Calculated properties

LaPd4In2 in I4/mmm, (101) surface, 4.4 Å film | hybrid DFT (HSE06) | theoretical band gap: 0.00 eV
Sc5NO5 in C2/m, (100)-oriented surface, 14.0 Å thick film | HISS | theoretical band gap: 0.00 eV
Ni6GaAl5 in Cmmm, (010)-oriented surface, 18.3 Å thick film | hybrid DFT (HSE06) | theoretical band gap: 0.00 eV
Ba2SrAg in R3m | hybrid DFT (HSE06) | theoretical band gap: 0.00 eV
CaIrIn4 in Pmma | HSEsol | theoretical band gap: 0.00 eV
CuAlSeS in P-4 | r2SCAN-L | theoretical band gap: 1.70 eV
La3RhAu, (110) slab, approximately 12 Å thick, indexed in the ordered unit cell, with Lu on the outermost La sites | HSE12 | theoretical band gap: 0.00 eV
Y2ScGa3O9 in P63 | hybrid DFT (HSE06) | theoretical band gap: 4.68 eV
YRh2Zn4 in P42/mnm, (100)-oriented surface, 3.7 Å thick film | BEEF-vdW | theoretical band gap: 0.00 eV
TaSiTe in P4/nmm, ultrathin sheet, 1L | HSE06+D3(BJ) | theoretical band gap: 0.00 eV
La2BiTe in R-3m, (11-20) surface, 9.2 Å film | hybrid DFT (HSE06) | theoretical band gap: 0.00 eV
LaSF in P-6m2, (11-20) surface, 4.1 Å film | HSE12s | theoretical band gap: 2.60 eV [expt.: bulk LaSF (tetragonal, PbFCl type, P4/nmm): optical gap 3.0 eV (diffuse reflectance)]
TiTa2Mo6 in P-31m | HSE12s | theoretical band gap: 0.00 eV
CdLaPd in P-62m | DFT (r2SCAN) | theoretical band gap: 0.00 eV
TaRhAl2 in P4/mmm, (110)-oriented surface, 8.3 Å thick film | SOGGA | theoretical band gap: 0.00 eV
Ni5Co2Cu4 in Cm | hybrid DFT (HSE06) | theoretical band gap: 0.00 eV